DFT results

RPBE//r2SCAN+rVV10 run on H-covered Si(001)-2×1, strained by +1.5% in its plane, neutral Ge atom on Si's site, 2.44 nm² cell (remark: r2SCAN+rVV10 missed its lab check) finished: E_seg(9→1), top layer, negative = favourable = 0.08 eV, energy change on moving the atom from the ninth to the second layer = -0.02 eV, E_seg(9→3), inter-row site, negative = favourable = -0.05 eV, segregation energy to the 3rd atomic layer from the 9th, under a dimer row (negative = energetically favored) = 0.04 eV, energy of the atom in the fourth layer between the dimer rows relative to the ninth layer = -0.04 eV, E_seg(9→4), site below a dimer row, negative = favourable = 0.04 eV
r2SCAN-D4/SMD//B3LYP-D4 run on Si–N bond-breaking reaction between HF and Si(NH2)2F-NHSiH3 (silicon nitride in the cluster approximation) under aqueous conditions, 4 added explicit waters, c(etchant) = 1 mol/L, along the associative path (remark: this method missed its lab check; in ωB97M-V/SMD it lies below a neighboring minimum, so is no barrier from that side) finished: G(TS4) − G(separated reactants) for H transfer at 25 °C = -59.0 kJ/mol
ωB97M-V//ωB97X-D3(BJ) run on the gas-phase dissociation IrOF2⁺ → IrF2 + O⁺ (remark: not checked against measurements; includes a large, rough spin-orbit shift) finished: 0 K dissociation energy = 7.11 eV
ωB97M-V/SMD//B3LYP-D4 run on fourth transition state in the aqueous cleavage of the Si-N bond of Si(OH)2F-NHSiH3 (a cluster model of silicon nitride) by water (helped by H3PO4), 3 further explicit waters, etchant at 1 mol/L, associative path; at this point: Si-N breaks finished: Wiberg bond index of the Si–N bond to the leaving group = 0.07, charge of the central Si in Knizia's intrinsic atomic orbital scheme = 1.98 e, leaving N atom charge (IAO) = -1.02 e
PBEsol + Landauer transport run on the asymmetric 52.2° grain boundary (3 -4 0)/(2 -11 10) (Σ75) in fcc Ir (remark: the same calculation in r2SCAN missed its lab check) finished: RA = 0.572 fΩ m², R̄ (incident from (3 -4 0) grain) = 54.3 %, R̄ (incident from (2 -11 10) grain) = 53.6 %, G/A (Landauer) = 0.9420 ×10¹⁵ S/m²
r2SCAN-D4//ωB97X-D3(BJ) run on the gas-phase dissociative electron attachment e⁻ + Zn(allyl)Cl → Zn(allyl) + Cl⁻ (remark: not checked against measurements) finished: E_th (thermochemical, 0 K) = 0.91 eV
r²SCAN run on self-trapped holes (a peroxide at charge +2) in amorphous In-Ga-Zn oxide (In:Ga:Zn = 2:1:1), on atoms within a few Å of an O site at the top of the valence band, originally bonded to Zn at 1.92 Å, In at 2.06 Å, In at 2.13 Å (remark: a learned potential made the glass; not checked against measurements, and a related check on crystals missed; one site in one model) finished: transition level ε(0/2+) measured down from the CBM = 1.22 eV, transition level ε(0/2+) measured from the VBM = 0.03 eV
transition-state theory on r2SCAN+rVV10 run on a-SiO2 (4.1 OH/nm²), reaction O-[C3H9Si]* + ZnEt2 → O-ZnEt* + [C3H9Si]Et (ZnEt2 = diethylzinc) at a full inhibitor layer of (dimethylamino)trimethylsilane (bound by SiMe3(NMe2) + H* → SiC3H9* + C2H7N; 2.8 per nm²), at a gas pressure of 10 Pa, in a 1.45 nm² simulation cell (remark: not checked against measurements; one patch of a glass that a learned potential made; the slab has a lower form; with estimated vibrations) finished: log10(A / s⁻¹) for the reaction from the adsorbed state at 250 °C = 11.3, log10(k/s⁻¹) from the adsorbed state at 250 °C = -7.4
r2SCAN-D4/SMD//B3LYP-D4 with 12 explicit outer waters run on aqueous equilibrium [Ni(H2O)6]²⁺ + P2O7⁴⁻ ⇌ [Ni(P2O7)(H2O)4]²⁻ + 2 H2O, ligand, in any protonation state: pyrophosphate (remark: the same calculation in ωB97M-V/SMD missed its lab check; the method's mean absolute error on like measurements is 1.9 log units) finished: decadic logarithm of the complexation constant at 25 °C = 14.3
B2GP-PLYP-D3(BJ)//ωB97X-D3(BJ) run on electron-attachment-induced fragmentation of vapor-phase ZrO2 into ZrO⁻ and neutral O (remark: not checked against measurements) finished: E_th (thermochemical, 0 K) = 5.45 eV
HSE06//r2SCAN+rVV10 run on Cl adsorbed on clean Ge(100)-p(2×2) with tilted dimers, 6.3 atoms/nm², reaction 1/2 Cl2(g) → Cl(surface), 1.28 nm² slab cell (remark: r2SCAN+rVV10 missed its lab check on metals) finished: mean energy change of the reaction on going from zero to this coverage = -2.05 eV, mean energy of reaction for raising the coverage from 4.7 per nm² to this value = -2.00 eV
LDA run on indium- and vanadium-doped TiO2 anatase (1 In and 1 V in place of titanium in 8 formula units), lowest arrangement found, stress-free, space group Cmm2 (remark: not checked against measurements) finished: calculated bandgap energy = 1.93 eV
rev-vdW-DF2 run on Ta(NH)Br2(ads) → Ta(NH)Br(ads) + Br(ads) on ε-TaN(10-11) (N termination) (remark: this method missed its lab check; the saddle is mainly another motion than the bond's breaking) finished: transition-state energy relative to the adsorbed reactant = 0.45 eV
r2SCAN ΔSCF run on tungstenite (WS2) (P63/mmc, hexagonal), N-on-S substitution paired with a Cl-on-S substitution, 2H polytype, at the measured lattice, charge 0, atom: Cl with 3 W at 2.52 Å, 1 N at 2.77 Å and 6 S at 3.16 to 3.17 Å, part of the defect (remark: such values missed their lab check, which had only other elements) finished: Cl 2p XPS chemical shift vs. Cl on the S site (q = +1) = -1.01 eV, Cl 2p BE shift due to initial-state effects, relative to the Cl-on-S defect at q = +1 = -0.95 eV, Cl 2p XPS shift due to final-state effects (referenced to chlorine substituting for sulfur in the +1 charge state) = -0.06 eV
ωB97M-V//ωB97X-D3(BJ) run on the gas-phase dissociative ionization e⁻ + Ir(PF3)3 → Ir(PF3)2 + PF3⁺ + 2 e⁻ (remark: not checked against measurements) finished: E_th (thermochemical, 0 K) = 13.27 eV
HSE06 on r2SCAN+rVV10 geometries run on AlN:Lu (33.3 cat%), layered hexagonal structure with the layers fixed flat, in-plane cell vectors of the wurtzite phase's (0001) plane scaled by -1% biaxial strain, one special quasi-random Al32Lu16N48 cell (remark: this method missed its lab check) finished: calculated bandgap energy (counting any defect levels) = 2.67 eV
PBEsol run on 4H-SiC(0001) with one Si–H bond at every outermost Si atom, band of the torsion of CH3 bonded to Si (2 modes per cell) at the reacting site after the step Si-H* + SiMe3(NMe2) → Si-SiMe3* + HNMe2, 1.0 nm² per periodic cell (remark: the product may have lower forms; less sure, as it couples to atoms that were held) finished: intensity-weighted average harmonic wavenumber = 281 1/cm
r2SCAN+rVV10 run on InP(110) surface carrying 4.1 adsorbed hydrogen atoms per nm², with no adsorbates beforehand, reaction 1/2 H2(g) → H(surface), 1.47 nm² slab cell (remark: this method missed its lab check on metals) finished: mean energy change of the reaction on going from zero to this coverage = -0.21 eV, mean energy of reaction for raising the coverage from 2.7 per nm² to this value = -0.28 eV
scalar-relativistic r2SCAN run on an isolated pair of neutral Na and V atoms, lowest electronic state found, classical scattering by the repulsive part of the potential, V striking Na at rest, by laboratory energy (remark: not checked against measurements) finished: nuclear stopping power per unit atomic number density at 322 eV = 393 eV Å², nuclear stopping power per unit atomic number density at 965 eV = 619 eV Å², nuclear stopping power per unit atomic number density at 3216 eV = 950 eV Å², nuclear stopping power per unit atomic number density at 9648 eV = 1260 eV Å²
r2SCAN-D4//ωB97X-D3(BJ) run on gas-phase dissociative ionization e⁻ + FeCpMe(CO) → FeMe(CO)⁺ + Cp + 2 e⁻ (remark: not checked against measurements) finished: E_th (thermochemical, 0 K) = 10.92 eV
r2SCAN+rVV10 run on glassy phosphosilicate network of composition Si32P4O74 with 0.125 P atoms per Si, reaction P-O + HCl → P-Cl + H-O of one molecule with one P-O bond, one representative 1.56 Å P–O bond in a 144° P–O–Si linkage, with 4 O ligands on the attacked P and 1 P and 1 Si on the leaving O (remark: the glass is a bond-switching model; other bonds change too; the highest of 2 saddles; rough, as the saddle's unstable mode wasn't resolved; a higher saddle may lie on the way) finished: ZPE of the transition state minus that of the free gas and the empty glass = 0.14 eV
r2SCAN+rVV10 run on clean (100)-oriented TiN surface, reaction SiMe2(nBu)(NMe2) → C8H20NSi* + H* (by C-H scission, with the H going to the surface's N; SiMe2(nBu)(NMe2) = butyl(dimethylamino)dimethylsilane), in-plane cell area 1.16 nm² (remark: not checked against measurements) finished: reaction energy with the products still adsorbed, referenced to the separated reactants = -0.71 eV
PBE0-D3(BJ)//ωB97X-D3(BJ) run on gas-phase dissociative ionization e⁻ + CrO2HEt → CrO2Et + H⁺ + 2 e⁻ (remark: not checked against measurements; the double hybrid and the other functionals disagree) finished: E_th (thermochemical, 0 K) = 15.66 eV
PBE0-D3(BJ) on r2SCAN+rVV10 geometries run on amorphous SiCN:H dielectric whose H atomic fraction is 39% (represented by Si36N22C28H54), reaction Si-N + HF → Si-F + H-N of one molecule with one Si-N bond, at one 1.76 Å bond between the attacked Si (bonded to 1 H, 1 N, 2 C) and the leaving N (bonded to 3 Si, at 106° and 117° to the bond), selected for its low transition state (remark: not checked against measurements; the glass is a bond-switching model) finished: energy of the pre-reaction complex relative to the gas-phase molecule and the bare glass = -0.38 eV
transition-state theory on HSE06-D3(BJ)//r2SCAN+rVV10 with a ωB97M-V cluster correction run on otherwise H-covered Si0.75Ge0.25(001)-2×1, strained to the lattice of Si (−1.0%), reaction SiH2Cl2(g) → SiH2Cl* + Cl* (dissociative adsorption) at the two atoms of one dimer (bare Ge and bare Ge), 2.36 nm² cell (remark: r2SCAN+rVV10 missed its lab check on barriers; one random arrangement of the alloy) finished: common logarithm of the barrier-crossing frequency per free site, in s⁻¹, from the gas at 1 Torr and 400 °C = 1.2, common logarithm of the barrier-crossing frequency per free site, in s⁻¹, from the gas at 1 Torr and 600 °C = 1.3, common logarithm of the barrier-crossing frequency per free site, in s⁻¹, from the gas at 1 Torr and 800 °C = 1.4, common logarithm of the barrier-crossing frequency per free site, in s⁻¹, from the gas at 1 Torr and 1000 °C = 1.5, log₁₀ of the first-order rate constant for reaction from the adsorbed state, in s⁻¹, at 400 °C = 8.4, log₁₀ of the first-order rate constant for reaction from the adsorbed state, in s⁻¹, at 600 °C = 9.2
r²SCAN run on amorphous-phase InGaZnO4, O atom (bonded to 2 In, 1 Ga and 1 Zn; 2.62 Å from the defect) at interstitial H (charge -1; as a hydroxyl; nearest metals Zn at 2.4 Å, Ga at 2.4 Å, Zn at 2.5 Å, In at 2.7 Å and In at 2.8 Å) (remark: such values missed their lab check; a learned potential made the glass; metals trap two of the electrons, and in HSE06 such forms are almost never as stable as charge +1) finished: ¹⁷O quadrupole coupling constant (C_Q) = 2.72 MHz, η (EFG) = 0.69
ωB97M-V//ωB97X-D3(BJ) run on the gas-phase dissociative ionization e⁻ + MoCl(CO)3 → MoCl(CO)2⁺ + CO + 2 e⁻ (remark: not checked against measurements; a ground state's spin is unsure) finished: E_th (thermochemical, 0 K) = 9.47 eV
transition-state theory on rev-vdW-DF2//r2SCAN+rVV10 (no better than guessing on published processes) run on Ru(0001) (clean) vs. a-HfO2 (6.7 OH nm⁻²), initial uptake of HfCl4 after the inhibitor benzaldehyde (100 Pa; a layer with a one-molecule gap in each cell wherever it stays), precursor pressure of 10 Pa (remark: this method missed its lab check on sticking probabilities; first steps on ideal surfaces, not a film's selectivity; one patch of a glass that a learned potential made; the limits are for a further step that takes 1 s or no time; this approach missed its lab check on selectivity; uptake on HfO2 may be too high; uptake on Ru(0001) may be too high) finished: lower bound on the uptake rate on Ru(0001) relative to that on HfO2 at 250 °C, as log10 = -3.2, lower bound on the uptake rate on Ru(0001) relative to that on HfO2 at 350 °C, as log10 = -5.4, upper bound of log_10(r_Ru(0001)/r_HfO2), r = uptake rate, at 250 °C = -0.9, upper bound of log_10(r_Ru(0001)/r_HfO2), r = uptake rate, at 350 °C = -1.4
RPBE on rescaled r2SCAN geometries run on TiSi2 (Cmcm, orthorhombic), suspended 0.55 nm diameter [100]-oriented nanowire, wire stoichiometry Ti2Si4, 6 atoms in the 1D unit cell (remark: not checked against measurements) finished: E − E_bulk per atom at 0 K = 1.231 eV atom⁻¹, effective surface energy γ_eff at 0 K (excess energy per nominal area) = 1.89 J/m2
r2SCAN-D4//ωB97X-D3(BJ) run on gas-phase ion-pair formation e⁻ + WF6(PMe3) → WF6⁻ + PMe3⁺ + e⁻ (remark: not checked against measurements) finished: E_th (thermochemical, 0 K) = 5.51 eV
r²SCAN run on 180° domain wall on the (10-10) plane in wurtzite ZnO, zigzag IDB* between domains of opposite polarity (remark: not checked against measurements) finished: wall energy = 167.3 mJ/m², polarization jump across the domain wall = 169.3 μC cm⁻²
LDA run on Ba3Hf2O7 member of the Ruddlesden-Popper homologous series, I4/mmm space group, no applied stress, a ≤ b in the frame of the ideal RP cell (remark: not checked against measurements) finished: avg. ∠M–X–M (X = anion linking MX₆ octahedra) = 178.8 °